DFT results

Measurements on CdTe (zincblende, F-43m) find a formation enthalpy of -22.1 kcal/mol. Calculations on cadmium telluride in P6_3/mmc with PBE yield an E_f of -0.26 eV per atom.
Calculations on Au2Cu2In3Sn in Pmm2 with r²SCAN yield an E_f of -0.09 eV per atom.
Calculations on ordered Ge0.5Si0.5O2 in P2_12_12 with r2SCAN+rVV10 (remark: doubtful: it includes the strain energy of another functional's geometry) yield an E_f of -2.41 eV per atom.
With LDA, we obtain for TiSSe in P3m1 an E_f of -1.37 eV per atom.
With rev-vdW-DF2, we obtain for LiAc4HgGe2 in R-3m (remark: doubtful: it includes the strain energy of another functional's geometry) an E_f of -0.44 eV per atom.
Calculations on Ag2In2Sn in Cm with PET-OMAD-S (machine-learned potential) yield an E_f of 0.03 eV per atom.
With PBE, we obtain for Ti3Al4 in C2/m an E_f of -0.27 eV per atom.
Calculations on ZrRh in Pm-3m with PET-MAD-S 1.6 (machine-learned potential) yield an E_f of -0.81 eV per atom.